Calculated properties

r2SCAN on HSE06 geometries gives silicon-site manganese (Mn_{Si}) in Si2N2O in No. 36 (charge +1, spin 1, about C1 symmetry, nucleus: Si with 1 O at 1.61 Å and 3 N at 1.71 to 1.76 Å, 3.0 Å from the atom with the most spin, mean of 2 alike) (remark: the isotropic part lacks core polarization) an isotropic ²⁹Si hyperfine parameter A_iso of -8.31 MHz and an axial spin-dipolar term b of the ²⁹Si A-tensor (A∥ = a_iso + 2b) of -1.11 MHz.
r2SCAN+rVV10//rev-vdW-DF2 predicts that the reaction MoH2Cp2* → MoH2(Cp)* + (Cp)* on Mo(110) precovered with 1.1 (Cp) per nm² (1.75 nm² cell) (remark: the same calculation in rev-vdW-DF2 missed its lab check on clean surfaces' barriers; an adsorbate's ring lies on the surface, and has nearly left its metal; it may split as it lands) has an intrinsic activation energy of the surface step, from the adsorbed reactant of 0.21 eV.
HSE06 ΔSCF on r2SCAN geometries gives yttrium-site silicon complexed with an oxygen monovacancy (Si_{Y}–V_{O}) in cubic Y2O3 in No. 206 (charge -1, on the Y site with 6 O at 2.25 to 2.33 Å, atom: Si with 2 O at 1.73 Å and 2 Y at 2.96 to 2.99 Å, part of the defect) (remark: such values missed their lab check; the frozen core may make Si's shifts 10 to 20% too large) a Si 2p binding energy minus that of silicon substituting for yttrium in charge state +1 of -3.05 eV.
B3LYP-D4/C-PCM gives the first intermediate in the aqueous cleavage of the Ge-O bond of Ge(OH)3-OGe(OH)3 (a cluster model of GeO2) by F⁻ (4 further explicit waters, etchant at 1 mol/L, associative path; at this point: adduct) a length of the Ge–O bond to the leaving group of 1.847 Å, a Ge–F distance to the incoming group of 1.891 Å and an angle between the newly formed bond and the leaving-group bond of 178 deg.
rev-vdW-DF2 on r2SCAN+rVV10 geometries gives the reaction Ge-S + HBr → Ge-Br + H-S of one molecule with one Ge-S bond in GeS2 glass (at one 2.21 Å bond picked as typical, with the attacked Ge bonded to 4 S, and the leaving S to 2 Ge at an angle of 98° to the bond) (remark: barely checked against measurements; a learned potential made the glass; probably about 0.2 eV too low, to judge by coupled cluster on molecules; leaves out any barrier to the bond's final parting) an E_TS (vs. free gas + empty glass) of 0.95 eV and an E_act with respect to the molecule's most favorable state next to the bond of 0.60 eV.
r2SCAN+rVV10//rev-vdW-DF2 gives the Co(CO)3(NO)* fragmentation step giving Co(CO)2(NO)* + CO* on an Co(0001) slab (remark: this method puts whole depositions too far uphill; a ligand is bound by another atom than usual) an energy change of the surface reaction, each species adsorbed on its own of -0.28 eV.
HSE06 on r2SCAN geometries predicts that an O atom (bonded to 3 In and 1 Zn; 3.81 Å from the defect) at an O vacancy with one H 2.5 Å away (charge -1; as H on metal; the missing O was bonded to 4 In; the metals nearest to the vacant site are In at 1.9 Å, In at 2.0 Å, In at 2.5 Å, In at 2.7 Å and Ga at 3.6 Å) in amorphous InGaZnO4 of low density (5.53 g/cm³) (remark: such values missed their lab check; a learned potential made the glass; metals trap two of the electrons, and in HSE06 such forms are almost never as stable as charge +1; includes a lasting rearrangement of the glass) has a nuclear quadrupole coupling constant C_Q of ¹⁷O of 1.16 MHz.
r2SCAN predicts that an O vacancy holding one H (charge 0; as H on metal; the missing O was bonded to 1 Ga and 3 Zn; nearest metals Ga at 2.0 Å, Zn at 2.0 Å, Zn at 2.3 Å, Zn at 2.4 Å and Ga at 3.6 Å) in amorphous Ga-Zn oxide (Ga:Zn = 1:2) (remark: not checked against measurements; a learned potential made the glass; this form is never the stable one in HSE06) has a standard deviation of the full EPR spectrum due to In, Ga and H hyperfine splittings of 2.1 mT, a square root of the second central moment of the full EPR spectrum due to In, Ga and H hyperfine interactions without the nucleus contributing most of 1.5 mT and a PR_spin (fraction of cell, ≈160 atoms) of 0.042.
HSE06+D3(BJ) predicts that an S-vacancy–H complex near the interface of h-BN on a single MoS2 layer (1.5 Å into the monolayer MoS2 from interface 1) (remark: one site in one model; the defect moves or rebonds away from this site; includes a wider rearrangement of the stack; not checked against measurements) has a hydrogen binding energy (positive when bound, relative to the free atom) for a charge-conserving reaction at q = +1 of 3.49 eV, a hydrogen binding energy (positive when bound, relative to the free atom) for a charge-conserving reaction at q = 0 of 2.81 eV, an energy to remove the bound H as a free atom, with E_F at the VBM of monolayer MoS2 of 3.49 eV and an E_b (>0 bound, free H atom reference) at midgap E_F in ML MoS2 of 2.81 eV.
r2SCAN on HSE06 geometries predicts that silicon-site phosphorus complexed with silicon-site phosphorus (P_{Si}–P_{Si}) in hafnon (HfSiO4) (charge -1, spin 1/2, about C1 symmetry, nucleus: O with 1 P at 1.72 Å and 2 Hf at 2.11 to 2.12 Å, 1.72 Å from the atom with the most spin, the lower in isotropic coupling's size of 2 such) (remark: this charge is never the stable one; in a test radical the isotropic part was over 25% off the all-electron value) has a Fermi contact hyperfine coupling a_iso of ¹⁷O of -48.7 MHz and a ¹⁷O dipolar hyperfine coupling T (A∥ = a_iso + 2T) of -13.9 MHz.
r2SCAN gives an O atom (bonded to 2 In and 1 Ga; to 3 In and 1 Ga without the defect; 2.75 Å from the defect) at an O vacancy (charge +2; the missing O was bonded to 2 In, 1 Ga and 1 Zn; nearest metals Ga at 2.1 Å, Zn at 2.4 Å, In at 2.4 Å, In at 2.7 Å and Ga at 3.0 Å) in amorphous oxide with a metal composition of In:Ga:Zn = 2:1:2 (remark: not checked against measurements; a learned potential made the glass; includes a lasting rearrangement of the glass; without the cell's charged background, about 0.2 eV higher per unit of positive charge; with the core hole its sign may differ) an initial-state O 1s core-level binding energy shift relative to the O average in the defect-free film of 0.14 eV and a change in the atom's initial-state O 1s binding energy on introducing the defect of 0.04 eV.
DD-RSH-CAM predicts that boron at an interstitial site (B_{i}) in ceria (CeO2) has a distance between B and its nearest neighbor O in the +3 charge state of 1.35 Å, a distance between B and its nearest neighbor O in the +2 charge state of 1.35 Å and a distance between B and its nearest neighbor O in the +1 charge state of 1.34 Å.
r2SCAN gives nickel-site calcium (Ca_{Ni}) in Ni2Al3 in No. 164 a partial charge on calcium from Bader analysis of 1.09 e, a Ca magnetic moment of 0 μB, a relaxation volume of 22.3 Å^3, a closest Ca-Al contact of 2.55 Å and a closest Ca-Ni contact of 2.89 Å.
transition-state theory with Eckart tunneling on PBE0-D3(BJ)//ωB97X-D3(BJ) predicts that the gas-phase protolysis SiH3N(CH3)2 + (CH3)3CNH2 → SiH2(N(CH3)2)(NHC(CH3)3) + H2 (remark: the same calculation in ωB97M-V missed its lab check on rates) has a log10 k at 100 °C (high-pressure limit, k in cm³ molecule⁻¹ s⁻¹) of -32.6, a log10 k at 200 °C (high-pressure limit, k in cm³ molecule⁻¹ s⁻¹) of -29.3, a log10 k at 300 °C (high-pressure limit, k in cm³ molecule⁻¹ s⁻¹) of -27.1 and a log10 k at 400 °C (high-pressure limit, k in cm³ molecule⁻¹ s⁻¹) of -25.4.
HSE06 predicts that C on O's site next to interstitial Cu in α-quartz SiO2 in P3221 (net spin 1 μB at charge 0 and 0 μB at charge -1, in a metastable form at charge 0) (remark: the carrier moves to other atoms on the way, and a lower barrier may exist; one vibration describes it poorly; such barriers missed their lab check, and real ones can be far lower) has a non-radiative hole-capture barrier by Marcus theory, starting from charge state -1 of 1.85 eV.
collision-limit rate theory on ωB97M-V//ωB97X-D3(BJ) gives the gas-phase ligand exchange Al(CH3CH(CH3)O)(CH3)2 + In(CH3)3 → Al(CH3)3 + In(CH3CH(CH3)O)(CH3)2 (remark: not checked against measurements; no saddle was found, and the real rate may be far lower) a log10 per-collision reaction probability (upper bound, 100 °C, high-pressure limit) of -11.5, a log10 per-collision reaction probability (upper bound, 200 °C, high-pressure limit) of -9.3, a log10 per-collision reaction probability (upper bound, 300 °C, high-pressure limit) of -7.8 and a log10 per-collision reaction probability (upper bound, 400 °C, high-pressure limit) of -6.7.
RPBE//rev-vdW-DF2 gives the cyclo[CCH2CH2CHCHCH2CHCH] surface species on rhodium (100) (remark: the same calculation in rev-vdW-DF2 missed its lab check) a ΔE_f [CH4(g)/H2(g) reference] of 9.11 eV.
HSE06 predicts that aluminum-site germanium complexed with aluminum-site scandium (Ge_{Al}–Sc_{Al}) in AlN (charge 0, spin 1/2, about C1 symmetry, nucleus: Al with 4 N at 1.87 to 1.90 Å, 3.17 Å from the atom with the most spin) (remark: this charge is never the stable one; the isotropic part lacks core polarization) has an a_iso(²⁷Al) of 17.9 MHz and a ²⁷Al dipolar hyperfine coupling b (A_∥ = a_iso + 2b) of 1.45 MHz.
RPBE//rev-vdW-DF2 predicts that the loss of one H atom from adsorbed (CH3)2NNH2 to the Ir(111) surface, leaving CH3N(CH2)NH2* and H*, at a CO precoverage of 7.8 per nm² (1.03 nm² cell) (remark: the layer rearranges into a higher form than its reference, and a lower one may exist; the reactant is unbound in this method, so this means little) has an intrinsic activation energy of the surface step, from the adsorbed reactant of 1.31 eV.
ωB97M-V//r2SCAN+rVV10 predicts that N2O adsorbed on chlorinated rutile TiO2(110), with 2.6 terminal Cl and 2.6 bridging Cl per nm² (coverage 0.87 per nm², intact) (remark: not checked against measurements; depends on the slab's thickness) has a ΔE_ads (negative means binding) of -0.59 eV.
HSE06 on r2SCAN geometries gives an In atom (with a share of the trapped electrons; neighbours O at 2.20, 2.22, 2.30, 2.41 and 2.42 Å; nearest metal In at 2.84 Å; 1.85 Å from the defect) at an O vacancy with one H 2.1 Å away (charge -1; as H on metal; the missing O was bonded to 3 In; the metals nearest to the vacant site are In at 1.6 Å, In at 1.8 Å, In at 2.1 Å, In at 3.6 Å and In at 3.8 Å) in amorphous In2O3 (remark: such values missed their lab check, which had only other elements; a learned potential made the glass; it may ionize in a larger cell; metals trap two of the electrons, and in HSE06 such forms are almost never as stable as charge +1) a ¹¹⁵In quadrupole coupling C_Q (eQV_zz/h) of -318 MHz and an asymmetry η_Q of the quadrupole coupling tensor of 0.39.
r2SCAN gives silicon-site platinum (Pt_{Si}) in Ti3SiC2 in No. 194 a partial charge on platinum from Bader analysis of -1.65 e, a Pt magnetic moment of 0 μB, a relaxation volume of 6.6 Å^3, a closest Pt-Si contact of 2.75 Å and a closest Pt-Ti contact of 2.76 Å.
rev-vdW-DF2//r2SCAN+rVV10 predicts that the reaction NH2(surface) + HCl(g) → Cl(surface) + NH3(g) on (10-10) surface of β-Si3N4 bearing 4.5 NH2 and 4.5 NH per nm², after 4.5 NH2 per nm² were replaced by Cl (1.32 nm² cell) (remark: not checked against measurements) has a mean differential reaction energy over the range from zero to this coverage of -0.19 eV and a mean energy of reaction for raising the coverage from 3.0 per nm² to this value of -0.12 eV.
PBEsol ΔSCF on HSE06 geometries predicts that a Ga atom (bonded to 4 O at 1.85 to 1.93 Å; 2.3 Å from the defect's centre; 1.1 Å into the amorphous InGa3Zn2O8 from the interface) at an O vacancy with added 2 H (charge +4; 0.4 Å into the amorphous Al2O3 from the interface) in a stack of all-amorphous Al2O3-on-InGa3Zn2O8 stack (remark: atoms' shifts narrowly missed their lab check; one small model of the interface; includes a wider rearrangement of the stack; an unsure alignment; the passivant doesn't stay bonded at the defect) has a Ga 2p core-level shift with respect to the mean binding energy in the interior of a-InGa3Zn2O8 without the defect of 1.02 eV, an initial-state component of the Ga 2p binding-energy shift, referenced to the average peak position inside the pristine a-InGa3Zn2O8 of 0.99 eV and a final-state term in ΔE_B(Ga 2p), taking the interior mean of the defect-free amorphous InGa3Zn2O8 as zero of 0.03 eV.
rev-vdW-DF2 gives an ordered monolayer of the alkyne C10H18 (Ge-H* + R-C≡CH → Ge-CH=CHR*, R = octyl) on H–Ge(111) (one H on each surface Ge) (remark: this kind of calculation missed its lab check) a preferred areal density based on per-molecule energy (3.61 versus 4.81) of 4.81 molecules/nm².
RPBE//rev-vdW-DF2 predicts that Al(N(CH3)2)3* → Al(N(CH3)2)2* + N(CH3)2* on the mixed Al/Sc-terminated (111) surface of Al3Sc with 5.4 I/nm² preadsorbed (2.03 nm² cell) (remark: the surface itself rearranges; the reactant is unbound in this method, so this means little) has an intrinsic activation energy of the surface step, from the adsorbed reactant of 0.29 eV.
rev-vdW-DF2 predicts that an ordered monolayer of the alcohol C8H18O (R-OH → RO* + H*, R = octyl, H* on a surface anion) on bare tetragonal SrTiO3(001), TiO2-ended (3.3 molecules per nm², 1 per cell) (remark: this kind of calculation missed its lab check; such tilts were far too large) has an off-normal tilt of the molecular chains of 56 deg.
rev-vdW-DF2 gives CH2CH2OH* on cod-precovered Ru(0001) (1.3 cod/nm²) (1.59 nm² cell, cod: 1,5-cyclooctadiene) an internal O-H bond length of the adsorbate of 0.98 Å.
HSE06 ΔSCF on r2SCAN+rVV10 geometries predicts that a Hf atom (in Cl2Hf; bonded to 2 Cl, and to 4 O of the surface) of the adsorbed product of the step O-H* + O-HfCl3* → (O)2HfCl2* + HCl (earlier: HfCl4 binds at O-H and loses Cl as HCl) on HfO2 (amorphous, 6.7 surface OH per nm²) (coverage 0.84 per nm²) (remark: not checked against measurements; one small patch, and a learned potential made the glass; the product may have lower forms; less sure for a transition metal in a compound) has a ΔE_B(Hf 4f7/2) relative to Hf bound to 4 Cl in HfCl4(g) of -3.25 eV.
HISS gives zirconium-site silver (Ag_{Zr}) in monoclinic ZrO2 (net spin 0 μB at charge +1 and 1 μB at charge 0) (remark: the same atoms are lower as another defect; the spin is unsure; one charge is never the lowest (negative U); the host also self-traps holes; such values missed their lab check) a vertical optical ionization energy, hole to the valence band, initial charge state +1 of 3.51 eV.
r2SCAN gives an O atom (bonded to 2 In and 1 Zn; 2.83 Å from the defect) at interstitial H (charge +1; as a hydroxyl; nearest metals In at 2.5 Å, Ga at 2.6 Å, Zn at 2.6 Å, In at 2.6 Å and In at 2.7 Å) in amorphous oxide with a metal composition of In:Ga:Zn = 3:1:1 (remark: not checked against measurements; a learned potential made the glass; without the cell's charged background, about 0.2 eV higher per unit of positive charge; with the core hole its sign may differ) an initial-state O 1s core-level binding energy shift relative to the O average in the defect-free film of -0.32 eV and a change in the atom's initial-state O 1s binding energy on introducing the defect of 0.27 eV.
r2SCAN predicts that niobium-site silicon (Si_{Nb}) in NbAl3 in No. 139 (remark: not checked against measurements) has a dissolution energy of Si with elemental bulk Si and Nb as reference states of 4.51 eV.